| Compound | Space group | Method | Remark | Maximum zone-center phonon frequency (no LO-TO splitting) [cm⁻¹] |
|---|---|---|---|---|
| Hf1 S1 Se1 | P3m1 | PET-OMAD-S+D3(BJ) (machine-learned potential) | without LO-TO splitting | 327 |